Simulation summary

LiSr2CuN2 (space group P42/mnm) by r2SCAN → electric field gradient V_zz at N 2.57 ×10²¹ V/m², EFG asymmetry parameter η at the N site 0.88, magnitude of the N quadrupole coupling constant 1.27 MHz, N NQR frequency ν_NQR (highest line) 1.23 MHz
GdYO2S (space group P3m1) by r2SCAN → electric field gradient V_zz at S 1.58 ×10²¹ V/m², EFG asymmetry parameter η at the S site 0.00, magnitude of the S quadrupole coupling constant 2.66 MHz, S NQR frequency ν_NQR (highest line) 1.33 MHz
YRhCuSi₂ (space group I4̄m2) by r2SCAN → electric field gradient V_zz at Y -0.17 ×10²¹ V/m², EFG asymmetry parameter η at the Y site 0.00, electric field gradient V_zz at Rh -3.22 ×10²¹ V/m², EFG asymmetry parameter η at the Rh site 0.00, electric field gradient V_zz at Cu 1.80 ×10²¹ V/m², EFG asymmetry parameter η at the Cu site 0.00
Ba3PbI2 (space group C2/c) by r2SCAN+rVV10 → electric field gradient V_zz at Pb -7.02 ×10²¹ V/m², EFG asymmetry parameter η at the Pb site 0.26